Calculated properties

amorphous In-Ga-Zn-O (In:Ga:Zn = 2:1:2), O atom (of a hydroxyl; neighbours Zn at 2.11 Å (which has 4 O), In at 2.28 Å (5 O), In at 2.48 Å (5 O); H at 0.982 Å; 0.98 Å from the defect) at interstitial H (charge +1; as a hydroxyl; nearest metals In at 2.5 Å, Zn at 2.7 Å, In at 2.8 Å, Ga at 2.9 Å and In at 3.1 Å) by HSE06 ΔSCF on r2SCAN geometries (remark: a learned potential made the glass; without the cell's charged background, about 0.2 eV higher per unit of positive charge) => O 1s core-level binding energy shift relative to the O average in the defect-free film 1.21 eV
a-InGaZnO<sub>4</sub>, O atom (neighbours Ga at 1.89 Å (which has 4 O), Ga at 1.91 Å (5 O), Zn at 2.02 Å (4 O); 2.48 Å from the defect) at interstitial H (charge -1; as H on metal; nearest metals Zn at 1.6 Å, Ga at 1.7 Å, Zn at 3.0 Å, Zn at 3.2 Å and Ga at 3.3 Å) by r2SCAN ΔSCF (remark: not checked against measurements; a learned potential made the glass; usually not the lowest form at this charge; without the cell's charged background, about 0.2 eV higher per unit of positive charge) => O 1s core-level binding energy shift relative to the O average in the defect-free film -0.08 eV
hydroxylated (-111) surface of monoclinic HfO<sub>2</sub> with 2.3 terminal and 2.3 bridging OH groups per nm², O atom (in C2H6HfO2; bonded to C and Hf) of the adsorbed product of the step O-H* + O-Hf(OMe)3* → (O)2Hf(OMe)2* + MeOH (earlier: Hf(OMe)4 monomer binds at O-H and loses OMe as MeOH), surface coverage 0.76 nm⁻² by r2SCAN ΔSCF on r2SCAN+rVV10 geometries (remark: not checked against measurements; the product may have lower forms) => change in oxygen 1s binding energy from that of oxygen bonded to carbon and hafnium in hafnium(IV) methoxide vapour -0.22 eV, initial-state part of the O 1s shift (relative to O bonded to C and Hf in gaseous Hf(OMe)4) 0.77 eV, final-state (screening) part of the O 1s shift (relative to O bonded to C and Hf in gaseous Hf(OMe)4) -0.99 eV
amorphous In-Ga-O with In:Ga = 2:1, O atom (neighbours Ga at 1.84 Å (which has 4 O), In at 2.13 Å (5 O), In at 2.28 Å (5 O), In at 2.29 Å (6 O); 2.7 Å from the defect) at an O vacancy holding one H (charge +1; as H on metal; the missing O was bonded to 2 In and 1 Ga; nearest metals In at 2.0 Å, In at 2.1 Å, Ga at 2.8 Å, In at 3.1 Å and Ga at 3.2 Å) by LAK ΔSCF on r2SCAN geometries (remark: not checked against measurements; a learned potential made the glass; includes a lasting rearrangement of the glass; without the cell's charged background, about 0.2 eV higher per unit of positive charge) => O 1s core-level binding energy shift relative to the O average in the defect-free film 0.48 eV